[r2SCAN meta-GGA] orthorhombic Ga1 N1 O1 Zn1 in #29, +3% uniaxial strain along [100]: longest Ga bond length in the first coordination shell = 1.942 angstrom, average lateral strain = -0.867 %
[HSE06 hybrid DFT] K2NiF4-type strontium orthotitanate, +4.5% shear strain between [110] and [001]: mean NN distance = 2.107 angstrom, shortest Ti–neighbor distance in the first coordination shell = 1.943 angstrom, longest Ti bond length in the first coordination shell = 1.975 angstrom
[r2SCAN+SOC] tetragonal Br5 Cs2 In1 in #123: effective mass of electrons = 0.53 m₀
[r2SCAN meta-GGA] tetragonal Al4 As3 In1 N2 in #119: electronic density of states near the Fermi level (within about 0.2 eV) = 0.098 states/eV per atom, shear modulus (VRH average) = 45.84 GPa, modulus of elasticity (Hill average) = 119.3 GPa, elastic stiffness c11 = 169.0 GPa, elastic stiffness c12 = 69.50 GPa, elastic stiffness c13 = 78.90 GPa